At the PBEsol level, the band of the bend of OH bonded to two Hf (the 2nd highest in wavenumber of 4 such; one mode per cell) at the reacting site after the step O-H* + MoO2Cl2 → O-MoO2Cl* + HCl on hydroxylated m-HfO2(001) with 7.6 bridging OH/nm² (supercell cross-section 1.1 nm²) (remark: not checked against measurements; the product may have lower forms) shows an infrared intensity (per cell, field normal to the surface) of 0.2 km/mol.

According to LAK ΔSCF on r²SCAN geometries, an O atom (neighbours Ga at 1.85 Å (which has 4 O), In at 2.08 Å (6 O), In at 2.14 Å (5 O), In at 2.59 Å (5 O)) in a-InGaZnO (In:Ga:Zn = 3:1:1) (quenched structure 8, no defects) (remark: not checked against measurements; a learned potential made the glass) has a core-level O 1s binding-energy shift (relative to its element's mean in the defect-free film) of 0.68 eV.

At the r2SCAN level, the V_Al-V_N associate in wurtzite AlN (No. 186) (μ_tot(q = +2) = 0 μB, μ_tot(q = +1) = 1 μB) (remark: the spin is unsure; may be a broken-symmetry spin state; this method missed its lab check) shows a transition level above valence band (+2/+1) of 0.67 eV and a transition level below conduction band (+2/+1) of 4.24 eV.

At the r2SCAN level, MgZnO2 (Pmc21) with Mo replacing 6.25% of the Mg atoms, i.e. 1.3×10²¹ Mo atoms per cm³ (ordered alloy, periodic array of neutral dopants, at the undoped r2SCAN lattice, site symmetry 1, no spin-orbit coupling) (remark: not checked against measurements; another form is close in energy, and other methods may prefer it) shows a mean energy of the second-lowest majority-spin Mo d level in the conduction band (above the valence band edge) of 4.36 eV, a bottom of the second-lowest majority-spin Mo d level in the conduction band (above the valence band edge) of 4.02 eV, a top of the second-lowest majority-spin Mo d level in the conduction band (above the valence band edge) of 4.97 eV, a filling of the second-lowest majority-spin Mo d level in the conduction band of 0.0 % and a share on Mo of the second-lowest majority-spin Mo d level in the conduction band of 58 %.

At the r²SCAN+rVV10 level, the reaction Sn-O-H* + Sn(NMe2)4 → Sn-O-Sn(NMe2)3* + HNMe2 (next cycle's ligand exchange; following O-H* + SnCl4 → O-SnCl3* + HCl and then O-SnCl3* + H2O → O-SnCl2(OH)* + HCl and then O-SnCl2(OH)* + H2O → O-SnCl(OH)2* + HCl and then O-SnCl(OH)2* + H2O → O-Sn(OH)3* + HCl; the grafted Sn is bonded to one O and one OH of the surface) on α-cristobalite SiO2(101) with 4.9 single silanols per nm² (1.63 nm² cell) (remark: the starting surface has a lower form) shows a zero-point correction to the activation barrier (from the adsorbed state) of -0.10 eV, a zero-point correction to the transition-state energy (relative to the separated reactants) of -0.07 eV, a zero-point correction to the adsorption energy before reaction of 0.03 eV and a zero-point correction to the reaction energy (from the separated reactants to the separated products) of 0.01 eV.

At the r2SCAN level, an O atom (bonded to 2 Ga and 1 Zn at 1.82 to 1.92 Å) in Ga-Zn-O in the amorphous phase (Ga:Zn at. ratio 2:1) (quenched structure 8, no defects) (remark: such values missed their lab check; a learned potential made the glass) shows a quadrupole coupling C_Q of ¹⁷O of 5.33 MHz and a field-gradient asymmetry η of 0.22.

According to harmonic transition-state theory on rev-vdW-DF2, cleavage of adsorbed cyclo[CH(SiH)CHCHCHCH] into adsorbed cyclopentadienyl and adsorbed SiH on the mixed Si/Ti-terminated Ti5Si3(0001) surface (remark: this method missed its lab check on barriers; the program warned about an electronic state) has a log10 of the forward rate constant in s⁻¹ (200 °C) of 11.2, a log10 of the forward rate constant in s⁻¹ (300 °C) of 11.6, a log10 of the forward rate constant in s⁻¹ (400 °C) of 11.9 and a log10 of the backward rate constant in s⁻¹ (300 °C, per site at unit coverages) of 1.2.

At the DD-PBE0 on HSE06 geometries level, the Mg_Zn-W_In associate in monoclinic InGaZnO4 (No. 10) (Ga and Zn ordered in rows, charge +2, spin 1/2, on the In site with 6 O at a mean 2.19 Å, about C1 symmetry, nucleus: Mg with 5 O at 1.95 to 2.18 Å, part of the defect, 3.6 Å from the atom with the most spin) (remark: sensitive to the k-mesh) shows a quadrupole coupling eQVzz/h of ²⁵Mg of 5.84 MHz and a net spin on the atom (in its Voronoi cell) of 0.000 electrons.

According to r²SCAN-D4//ωB97X-D3(BJ), the gas-phase protolysis MoH2(EtCp)2 + HI → MoH2(EtCp)I + EtCpH (EtCpH: 1-ethylcyclopentadiene) (remark: the same calculation in ωB97M-V missed its lab check on activation energies) has an activation enthalpy at 298 K (from separated reactants, singlet path) of 156.3 kJ/mol.

According to PBE0-D3(BJ)/SMD//B3LYP-D4, the aqueous cleavage of the Si-Sb bond of SiH2(OH)-SbH2 (a cluster model of antimony-doped silicon) by water (helped by H3PO4) (3 additional explicit water molecules, 1 M etchant, direct pathway without adduct formation) (remark: this method missed its lab check; the change with temperature is unreliable) has a log10 of the Eyring rate per bond in s⁻¹ (80 °C, 1 mol/L of etchant) of 0.9 and a log10 of the Eyring rate per bond in s⁻¹ (160 °C, 1 mol/L of etchant) of 1.2.

At the HSE06 level, gallium on the silicon site near the interface of Si3N4 on polar-face Al0.25Ga0.75N (5.6 Å inside a-Si3N4, from interface 1, the metal face (0001) of Al0.25Ga0.75N against Si3N4, at a 4-fold N-coordinated site) (remark: one site in one model; this method missed its lab check) shows an isotropic N-14 hyperfine coupling of the atom with the most spin (charge state 0) of 62.1 MHz.

According to rev-vdW-DF2, the band of the antisymmetric Si-H stretch of SiH3 bonded to Si (one mode per cell) at the reacting site after the step Si2H6(g) → Si2H5* + H* (at two neighbouring top atoms (bare Si and bare Si)) on Si(111) surface with all other sites capped by H (supercell cross-section 1.2 nm²) (remark: the product may have lower forms) has a mean length of the stretching bonds of 1.495 Å.

According to LAK ΔSCF on r²SCAN geometries, an In atom (neighbours O at 2.04, 2.09, 2.18, 2.19 and 2.33 Å; nearest metal Zn at 3.15 Å; 2.38 Å from the defect) at an O vacancy (charge +2; the missing O was bonded to 1 In, 1 Ga and 1 Zn; nearest metals Zn at 2.2 Å, In at 2.4 Å, Ga at 2.7 Å, Ga at 3.2 Å and Ga at 3.8 Å) in a-InGaZnO (In:Ga:Zn = 1:4:1) (remark: not checked against measurements; a learned potential made the glass; without the cell's charged background, about 0.2 eV higher per unit of positive charge) has a core-level In 3d binding-energy shift (relative to its element's mean in the defect-free film) of 0.72 eV.

At the PBEsol on rescaled r²SCAN geometries level, O migration by the interstitial mechanism in NbB2 (P6/mmm) (remark: not checked against measurements; the real crystal is probably full of vacancies, unlike this ideal one) shows a migration barrier for diffusion within the (001) plane (without zero-point energy) of 0.87 eV and a migration barrier for diffusion within the (001) plane (with zero-point energy from r2SCAN) of 0.83 eV.

According to DD-r²SCAN, the O_C-Sc_Si associate in 4H-SiC (No. 186) (hk configuration, C(h) and Si(k) sites, total magnetic moment 1 μ_B for q = 0 and 0 μ_B for q = -1) (remark: such values missed their lab check) has a vertical emission energy if radiative (electron capture at charge 0) of 0.13 eV, a vertical photoionization energy (electron release from charge -1) of 1.35 eV, a vertical emission energy if radiative (hole capture at charge -1) of 2.15 eV and a vertical photoionization energy (hole release from charge 0) of 3.37 eV.

According to HSE06, Cu_Ti in rutile (TiO2) (total magnetic moment 5 μB for q = +2 and 4 μB for q = +1, metastable configuration at q = +1) (remark: the same atoms are lower as another defect; depends on the cell's size; the host also self-traps holes; such energies were too low in their lab check) has a vertical photoionization energy (hole release from charge +2) of 1.53 eV.

According to harmonic transition-state theory on RPBE//rev-vdW-DF2, the reaction HI* → H* + I* on Rh(111) precovered with 7.0 Cl per nm² (1.01 nm² cell) has a log10 of the backward rate constant in s⁻¹ (300 °C, per site at unit coverages) of 4.6.

According to HSE06-D3(BJ)//r²SCAN+rVV10 with a ωB97M-V cluster correction, the etch step (*C)2(*CH)CH + HCl(g) → (*C)2CHCl + *CH2 (HCl breaking the C-C dimer bond) on diamond(100)-(2×1), with one H on each dimer atom (1.01 nm² cell) (remark: r2SCAN+rVV10 missed its lab check on barriers; a higher saddle may lie on the way; the saddle covers only a later part of the step) has an activation barrier (from the adsorbed state) of 2.34 eV, a transition-state energy (relative to the separated reactants) of 2.18 eV and an overall barrier (largest rise from any state to a later one) of 2.34 eV.

According to harmonic transition-state theory on rev-vdW-DF2, AlH(CH3)2(ads) → Al(CH3)2(ads) + H(ads) on acac-precovered (2.5 nm⁻²) Al/Sc-terminated Al3Sc(111) (2.03 nm² cell, acac: acetylacetonate) (remark: this method missed its lab check on clean surfaces' barriers; the layer rearranges into a higher form than its reference, and a lower one may exist) has a log10 of the forward rate constant in s⁻¹ (200 °C) of 10.3, a log10 of the forward rate constant in s⁻¹ (300 °C) of 10.7, a log10 of the forward rate constant in s⁻¹ (400 °C) of 11.0, a log10 of the backward rate constant in s⁻¹ (300 °C, per site at unit coverages) of 5.9 and a log10 of the reaction probability per collision from the gas (300 °C, if the layer doesn't block it) of 0.0.

According to PBEsol on HSE06 geometries, the Ge_Al-Si_Al associate in corundum (Al2O3) (charge +1, spin 1/2, about C1 symmetry, nucleus: O with 3 Al at 1.85 to 1.97 Å and 1 Ge at 1.94 Å, 1.94 Å from the atom with the most spin) (remark: this charge is never the stable one; the sign means little, as η is near 1) has a quadrupole coupling eQVzz/h of ¹⁷O of 2.44 MHz.

According to RPBE, a 4-atom Zn cluster on Co(0001) (lowest flat-lying form) has a shortest Zn-Zn distance within the cluster of 2.69 Å, a shortest distance to a surface Co atom of 2.47 Å, a net Bader charge on the cluster of 0.39 e, a net Hirshfeld spin moment on the cluster of 0.0 μB and an adhesion energy against the free cluster frozen in this shape (positive if bound) of 3.98 eV.

According to BEEF-vdW on rev-vdW-DF2 geometries, an ordered monolayer of the alcohol C18H38O (R-OH → RO* + H*, R = octadecyl, H* on a surface anion) on bare Ga2O3(010) in its β phase (Γ = 1.46 molecules nm⁻², 1/cell) (remark: not checked against measurements; the uncoated surface has a lower, rebuilt form; includes a rearrangement of the surface) has a reaction energy per molecule (from the uncoated surface and the gas, negative if favourable) of -3.58 eV.

According to PBEsol on r²SCAN+rVV10 geometries, (Ba, Hf) co-substituted perovskite CaTiO3 (2 Ba on Ca sites and 2 Hf on Ti sites per 8 formula units) (disorder modeled by one SQS, zero external stress, Cc space group, a ≤ b ≤ c in pseudocubic notation) (remark: not checked against measurements) has a mean Born effective charge of Ti along a of 6.21 e, a mean Born effective charge of Ti along b of 6.21 e, a mean Born effective charge of Ti along c of 5.50 e, a mean Born effective charge of Hf along a of 6.28 e, a mean Born effective charge of Hf along b of 6.28 e and a mean Born effective charge of Hf along c of 5.65 e.

At the B3LYP-D4/C-PCM level, the first intermediate in the aqueous cleavage of the Ge-Ge bond of Ge(OGeH3)3-GeH3 (a cluster model of germanium under its native oxide) by HF (3 further explicit waters, etchant at 1 mol/L, associative path; at this point: adduct) shows a Ge-Ge distance (bond to the leaving group) of 2.435 Å, a Ge-F distance (new bond) of 1.985 Å and an angle between the new bond and the bond to the leaving group of 85 degrees.

At the binary-encounter-Bethe (BEB) theory on Hartree-Fock orbitals with an ωB97M-V threshold level, gaseous GaH2(NEtMe) (name: (ethylmethylamido)dihydridogallium) (remark: this method missed its lab check) shows a peak total electron-impact ionization cross section of 14.1 Å².

According to r2SCAN, the S_As-V_As associate in zinc-blende GaAs (No. 216) (μ_tot(q = 0) = 0 μB, μ_tot(q = -1) = 1 μB) (remark: the same atoms are lower as another defect; it has rearranged away from the named sites; one vibration describes it poorly; from an extrapolated curve; such values missed their lab check) has a Huang Rhys factor (charge 0, from the geometry of charge -1) of 26.

According to optB88-vdW//rev-vdW-DF2, CoCp(CO)2 adsorbed on Co/Si-terminated CoSi(100) precovered with 5.1 I per nm² (cell cross-section 1.56 nm^2) (remark: a rough estimate, and no saddle) has an energy to press the molecule through the layer, relative to the gas of 0.96 eV.

At the r2SCAN level, a Zn atom (with a share of the trapped electrons; neighbours O at 1.89 and 2.01 Å; nearest metal Ga at 2.32 Å; 2.31 Å from the defect) at interstitial H (charge -1; as a hydroxyl; nearest metals Zn at 2.3 Å, Zn at 2.4 Å, Ga at 2.6 Å, Zn at 2.9 Å and Ga at 2.9 Å) in Ga-Zn-O in the amorphous phase (Ga:Zn at. ratio 1:1) (remark: a learned potential made the glass; metals trap two of the electrons; includes a lasting rearrangement of the glass) shows a gain of s electrons in the atom's sphere (relative to the same atom without the defect) of 0.13.

According to r²SCAN+rVV10, a vacuum-separated HfO2 (001) slab containing 6 cation layers and constructed from the monoclinic structure (space group P21/c) ((2×1) surface supercell, unpassivated, 1 Ca_Hf + 1 V_O per 53 Å², dopants in the central layers) (remark: not checked against measurements) has a mean effective coordination number of Ca of 5.8, a mean bond length of Ca of 2.275 Å, a mean Bader charge of Ca of 1.57 e, a shortest distance from Ca to O vacancy of 2.01 Å and a mean change in the bond vectors far from the dopants of 0.04 Å.

According to LAK on r²SCAN geometries, ZnTe (F-43m) with N on 3.12% of the Te sites (5.6×10²⁰ cm⁻³) (periodic array of neutral dopants, at the undoped r2SCAN+rVV10 lattice, no spin-orbit coupling) (remark: not checked against measurements) has an energy of the conduction valley at L relative to the band edge (undoped host) of 0.255 eV and a change on doping in the energy of the conduction valley at L relative to the band edge of 0.536 eV.

According to ωB97M-V/SMD//B3LYP-D4 with no outer waters, aqueous [CdBr(H2O)5]⁺ (distorted octahedral, singlet) has a Wiberg bond order from Cd to Br of 0.30 and a Wiberg bond order from Cd to water of 0.09.

At the BEEF-vdW on rev-vdW-DF2 geometries level, an ordered monolayer of the carboxylic acid C12H24O3 (R-COOH → RCOO* + H*, R = 11-hydroxyundecyl, H* on a surface anion) on clean wz-ZnO(10-10) surface (Γ = 4.47 molecules nm⁻², 3/cell) (remark: not checked against measurements) shows a reaction energy per molecule (from the uncoated surface and the gas, negative if favourable) of -2.56 eV.